We ran optB86b-vdW on a neutral Ca interstitial in CaGeO3 (C2/c) (40-atom cell) and found that its calculated largest energy gap near the Fermi level is 2.593 eV and its calculated energy of the lowest unoccupied state relative to the highest occupied state is 2.593 eV. When Sc5SnTe5 (C2/m, No. 12) is calculated with SevenNet-l3i5 (machine-learned potential) (remark: without LO-TO splitting), the highest optical phonon frequency at Γ is 218 cm^-1. We ran PET-OMat-S (machine-learned potential) on the neutral Ba self-interstitial in Ba3Pt7Pd2 (C2/m, No. 12) (36-atom cell, from the pure elements) (remark: doubtful: a label or description may not fit the structure that was computed) and found that its defect formation energy is 3.87 eV. When a Cl substitutional on O (site 2 of 8) in MgNb3O8 (Cm, No. 8) (6.25% Cl) is calculated with DFT-r2SCAN, the lattice parameter a is 13.16 Å, the length of lattice vector b is 3.883 Å, the unit-cell edge length c is 6.822 Å, the mean dopant–neighbour distance over the 3 closest atoms is 2.476 Å and the ΔV/V (per-atom volumes) is 4.776 %. We ran DFT-r2SCAN on a neutral Ge vacancy in BaAlGe (P63/mmc, No. 194) (48-atom cell) and found that its mean density of states in a window of roughly ±0.4 eV centred on E_F is 0.494 states/eV per atom. We ran WC on a (1 0 1)-oriented surface of Ta4PtNi (P4/mcc, No. 124) (3.9 Å film) and found that its calculated band-gap energy is 0.00 eV. When HfZr2TiN4 (C2/m) is calculated with PET-MAD-S 1.6 (machine-learned potential) (remark: without LO-TO splitting), the highest optical phonon frequency at Γ is 550 cm^-1. When the (11-20) surface of LaRh2CoGa4 (R-3m) (6.2 Å film) is calculated with DFT-HSE06, the work function Φ is 4.05 eV. We ran DFT-r2SCAN on Al substituting for As in Ni7GaAs2 (I4/mmm) (1 in 10) and found that its mean density of states in a window of roughly ±0.4 eV centred on E_F is 0.568 states/eV per atom. When a Tl substitutional on Al in UNi4Al (F-43m, No. 216) (1 in 4) is calculated with DFT-r2SCAN, the ΔE_sub is 1.47 eV. When Zr4O4TeS3 (Cm, No. 8) is calculated with SevenNet-0 (machine-learned potential) (remark: doubtful: it includes the strain energy of another functional's geometry), the formation energy is -2.25 eV atom⁻¹. We ran r2SCAN+D3(BJ) on a (0 1 0)-oriented surface of GaAlAsSb (Cm, No. 8) (8.0 Å film) and found that its work function Φ is 4.66 eV. We ran DFT-HSE06 on a Ti substitutional on Ga in wurtz-stannite AgCd2GaS4 (1 in 4) and found that its lattice parameter a is 8.200 Å, its length of lattice vector b is 6.990 Å, its unit-cell edge length c is 6.656 Å, its mean dopant–neighbour distance over the 4 closest atoms is 2.359 Å and its ΔV/V (per-atom volumes) is 0.729 %. When a (110)-oriented film of Sc2PdCu2 (about 12 Å thick (on the ordered crystal's own axes)) is calculated with vdW-DF3-opt1, the mean density of states in a window of roughly ±0.2 eV centred on E_F is 0.605 states/eV per atom. We ran DFT-PBEsol on Mn2Al3Ga3 (C222, No. 21) and found that its V/N is 13.7 Å3/atom. When SbTe (P-3m1, No. 164) is calculated with PBE0 (remark: doubtful), the calculated largest energy gap near the Fermi level is 0.571 eV and the calculated energy of the lowest unoccupied state relative to the highest occupied state is 0.571 eV. We ran DFT-PBEsol on NiIn3AuAg (I4/mmm, No. 139) and found that its V/N is 18.5 Å3/atom. We ran r2SCAN+D4 on a neutral Se vacancy (site 3 of 4) in Cd3HgSe4 (Pm, No. 6) (32-atom cell, from the pure elements) (remark: doubtful: it includes the strain energy of another functional's geometry) and found that its defect formation energy is 2.06 eV. When a neutral Ti-on-Co antisite (next to 8 Co and 4 Ti) in TiMoCo6 (P4/mmm, No. 123) (32-atom cell) is calculated with DFT-HSE06, the mean density of states in a window of roughly ±0.4 eV centred on E_F is 0.378 states/eV per atom. We ran DFT-HSE06 on Mg2BeCdS4 (R3m) and found that its calculated largest energy gap near the Fermi level is 3.212 eV and its calculated energy of the lowest unoccupied state relative to the highest occupied state is 3.212 eV. We ran DFT-r2SCAN on ScNbPt2Sn2 (Pmn21, No. 31) and found that its lattice parameter a is 4.450 Å, its length of lattice vector b is 8.913 Å and its unit-cell edge length c is 6.299 Å. When a (0 0 1)-oriented surface of FeCo6Ni5 (Immm, No. 71) (15.5 Å film) is calculated with DFT-PBEsol, the mean distance to the closest neighbouring atom is 2.412 Å, the z_max − z_min of the slab's atomic positions is 13.69 Å and the minimum interatomic distance is 2.381 Å. We ran DFT-PBEsol on a (1 0 0)-oriented surface of V2MoO6 (P42/mnm, No. 136) (9.3 Å film) and found that its mean density of states in a window of roughly ±0.2 eV centred on E_F is 0.482 states/eV per atom, its DOS spin polarization near E_F is 27.69 % and its largest local spin magnetic moment μ_spin is 0.743 μB. We ran DFT-PBEsol on a neutral Ir vacancy (next to 11 Ir and 1 Mn) in MnIr8 (I4/mmm) (27-atom cell) and found that its average nearest-neighbor outward relaxation at the defect site is -0.019 Å and its maximum host-atom displacement is 0.082 Å. We ran DFT-r2SCAN on an Au substitutional on Zn in CaZnAl (C2/m, No. 12) (1 in 12) and found that its lattice parameter a is 9.597 Å, its length of lattice vector b is 5.555 Å, its unit-cell edge length c is 5.596 Å, its mean dopant–neighbour distance over the 6 closest atoms is 2.792 Å and its ΔV/V (per-atom volumes) is -0.065 %. When the (101) surface of Ca3Mg4 (I4/mmm) (11.1 Å film) is calculated with OFR2 (remark: doubtful: it includes the strain energy of another functional's geometry), the specific surface energy is 0.72 J/m². We ran DFT-HSE06 on a Fe substitutional on Mn in W2MnB2 (P4/mbm, No. 127) (1 in 6) (remark: not the ground state) and found that its mean density of states in a window of roughly ±0.4 eV centred on E_F is 0.275 states/eV per atom, its DOS spin polarization near E_F is 16.23 %, its net μ_spin per cell is 17.98 μB and its largest local spin magnetic moment μ_spin is 3.362 μB. When a neutral Si vacancy (site 2 of 3) in GeSi5 (P2/c, No. 13) (48-atom cell, Ge-rich) is calculated with DFT (LDA) (remark: doubtful: it includes the strain energy of another functional's geometry), the defect formation energy is 3.84 eV. We ran DFT-PBEsol on rock-salt NpSe and found that its lattice parameter a is 5.689 Å, its density is 11.40 g/cm3, its mean distance to the closest neighbouring atom is 2.845 Å and its minimum interatomic distance is 2.845 Å. Experimentally, it has a = 5.804 Å (NaCl type). When a (1 0 0)-oriented surface of Ti2CoIn (C2/m, No. 12) (18.5 Å film) is calculated with DFT-r2SCAN, the work function Φ is 2.94 eV. We ran mTASK on BaSrIn (F-43m, No. 216) and found that its mean density of states in a window of roughly ±0.2 eV centred on E_F is 1.399 states/eV per atom and its average v_F is 2.115 10⁵ m/s. When Ti4N (Cmmm, No. 65) is calculated with DFT-HSE06, the mean density of states in a window of roughly ±0.4 eV centred on E_F is 0.392 states/eV per atom.